First-principles data

The point defect C$_{\mathrm{O}}$ in α-Ga$_{2}$O$_{3}$ (space group R-3c) (q = -1, S = 1/2, no electron-phonon scattering, defect density 1e20 cm⁻³, orientational average) was studied in r2SCAN + T-matrix and Boltzmann transport (remark: this method missed its lab check on dopants that give free carriers; the defect's scattering is probably a little low; leaves out scattering by the defect's spin or reorientation; the change in the bonds probably reaches beyond the atoms calculated), where its lattice thermal conductivity at 300 K (with only the defect's force-constant change) equals 15.4 W/(m K).
The point defect W$_{\mathrm{In}}$ in rhombohedral ZnInGaO$_{4}$ (space group R3m) (ordered configuration, +2 charge state, spin moment 1 μ$_{B}$, carrier scattering excluded, defect density 1e20 cm⁻³) was studied in PBEsol (partly with r2SCAN force constants) + T-matrix and Boltzmann transport (remark: the same calculation in r2SCAN missed its lab check on dopants that give free carriers; the defect's scattering is probably a little low; leaves out scattering by the defect's spin or reorientation; the change in the bonds probably reaches beyond the atoms calculated; the real, disordered material conducts heat much less well; sensitive to a small gap between the defect's levels), where its lattice thermal conductivity at 300 K (perpendicular to c) equals 18.4 W/(m K) and its lattice thermal conductivity at 300 K (along c) equals 13.4 W/(m K).
Ba on C's site in 4H-SiC (space group P63mc) (4H polytype, hexagonal (h) C site, charge +2, 2 unpaired electrons, no free-carrier scattering, averaged over directions) was studied in r2SCAN + T-matrix and Boltzmann transport (remark: this method missed its lab check on dopants that give free carriers; the defect's scattering is probably a little low; leaves out scattering by the defect's spin or reorientation), where its lattice thermal conductivity at 300 K (1e17 defects/cm³) equals 425 W/(m K), its lattice thermal conductivity at 300 K (1e18 defects/cm³) equals 404 W/(m K), its lattice thermal conductivity at 300 K (1e19 defects/cm³) equals 311 W/(m K) and its lattice thermal conductivity at 300 K (1e20 defects/cm³) equals 130 W/(m K).
The point defect W$_{\mathrm{Al}}$ in wurtzite AlN (q = +2, S = 1/2, no electron-phonon scattering, defect density 1e20 cm⁻³, orientational average) was studied in PBEsol (partly with r2SCAN force constants) + T-matrix and Boltzmann transport (remark: the same calculation in r2SCAN missed its lab check on dopants that give free carriers; the defect's scattering is probably a little low; leaves out scattering by the defect's spin or reorientation; from a small supercell, whose images affect the defect strongly; the force constants are rough; sensitive to a small gap between the defect's levels), where its lattice thermal conductivity at 300 K (free paths limited by boundaries to 20 nm) equals 25.3 W/(m K), its lattice thermal conductivity at 300 K (free paths limited by boundaries to 100 nm) equals 46.5 W/(m K) and its lattice thermal conductivity at 300 K (free paths limited by boundaries to 1000 nm) equals 63.4 W/(m K).
The point defect Ba$_{\mathrm{Zn}}$ in B4 ZnO (1 × 10²⁰ neutral defects per cubic centimeter) was studied in r2SCAN + T-matrix and Boltzmann transport (remark: this method missed its lab check; may not be converged in the phonon mesh), where its lattice thermal conductivity at 300 K (perpendicular to c) equals 24.0 W/(m K) and its lattice thermal conductivity at 300 K (along c) equals 28.3 W/(m K).
Within PBEsol (partly with r2SCAN force constants) + T-matrix and Boltzmann transport, the point defect Mo$_{\mathrm{i}}$ in cubic BN (1 × 10²⁰ neutral defects per cubic centimeter) (remark: the same calculation in r2SCAN missed its lab check; from a small supercell, whose images affect the defect strongly) is found to have a lattice thermal conductivity at 300 K (free paths limited by boundaries to 20 nm) of 43.6 W/(m K), a lattice thermal conductivity at 300 K (free paths limited by boundaries to 100 nm) of 78.1 W/(m K) and a lattice thermal conductivity at 300 K (free paths limited by boundaries to 1000 nm) of 105 W/(m K).
Y on In's site in wurtzite InN (space group P63mc) (neutral, 1e20 defects/cm³, averaged over directions) was studied in HSE06 (partly with r2SCAN force constants) + T-matrix and Boltzmann transport (remark: the same calculation in r2SCAN missed its lab check), where its lattice thermal conductivity at 300 K (free paths limited by boundaries to 20 nm) equals 12.2 W/(m K), its lattice thermal conductivity at 300 K (free paths limited by boundaries to 100 nm) equals 31.3 W/(m K) and its lattice thermal conductivity at 300 K (free paths limited by boundaries to 1000 nm) equals 64.4 W/(m K).
Within HSE06 (partly with r2SCAN force constants) + T-matrix and Boltzmann transport, Na on Ga's site in wurtzite GaN (space group P63mc) (charge +1, 3 unpaired electrons, no free-carrier scattering, 1e20 defects/cm³, averaged over directions) (remark: the same calculation in r2SCAN missed its lab check on dopants that give free carriers; the defect's scattering is probably a little low; leaves out scattering by the defect's spin or reorientation; the change in the bonds probably reaches beyond the atoms calculated; from a small supercell, whose images affect the defect strongly) is found to have a lattice thermal conductivity at 300 K (with only the defect's force-constant change) of 76.1 W/(m K).